CH₃ adsorbed on (0001)-oriented ruthenium after prior adsorption of 1.9 C₅H₅ groups per nm², periodic surface cell of 1.59 square nanometres by optB88-vdW//rev-vdW-DF2 (remark: the same calculation in rev-vdW-DF2 missed its lab check on clean surfaces; the clean surface's cell may differ in width) => change in adsorption energy from the clean surface (positive if weaker) 0.15 eV
COOH adsorbed on Mo(110) precovered with 1.1 PhMe per nm², periodic surface cell of 1.75 square nanometres by r2SCAN+rVV10//rev-vdW-DF2 (remark: the same calculation in rev-vdW-DF2 missed its lab check on clean surfaces; the clean surface's cell may differ in width) => change in adsorption energy from the clean surface (positive if weaker) -0.02 eV
CH₂OH adsorbed on (111)-oriented iridium after prior adsorption of 1.9 C₅H₅ groups per nm², periodic surface cell of 1.61 square nanometres by optB88-vdW//rev-vdW-DF2 (remark: the same calculation in rev-vdW-DF2 missed its lab check on clean surfaces; the layer has a lower arrangement that the search missed; the clean surface's cell may differ in width) => change in adsorption energy from the clean surface (positive if weaker) 0.14 eV
adsorbed (CH₃)₂NNH₂ on Rh(111) bearing 1.3 preadsorbed 1,1,1,5,5,5-hexafluoroacetylacetonate (hfac) groups per nm², 1.57 nm² cell, hfac: hexafluoroacetylacetonate by optB88-vdW//rev-vdW-DF2 (remark: the same calculation in rev-vdW-DF2 missed its lab check on clean surfaces; the clean surface's cell may differ in width) => change in adsorption energy from the clean surface (positive if weaker) -0.57 eV